rhombohedral lanthanum aluminate (R-3c), interstitial titanium (Ti_i), under the most favourable growth conditions for the dopant, Δμ_Ti = -0.29 eV relative to the elemental phase
functional: r2SCAN with HSE06 band edges
remark: a lower state may be missing; the guest may have taken a host atom's site; not checked against measurements
charge-state +4 formation energy (EF at the VB maximum): -6.62 eV
midgap formation energy: 4.01 eV

monoclinic HfO2 (P21/c), Ru on Hf's site, in the growth that favours it most, with chemical potentials relative to the elements of 0 eV for Ru and -7.82 eV for Hf
functional: r2SCAN with HSE06 band edges
remark: not checked against measurements
charge-state +2 formation energy (EF at the VB maximum): -1.18 eV
charge-state +1 formation energy (EF at the VB maximum): -0.48 eV
charge-state 0 formation energy (EF at the VB maximum): 1.52 eV
charge-state -1 formation energy (EF at the VB maximum): 4.33 eV
charge-state -2 formation energy (EF at the VB maximum): 8.32 eV
charge-state -3 formation energy (EF at the VB maximum): 13.45 eV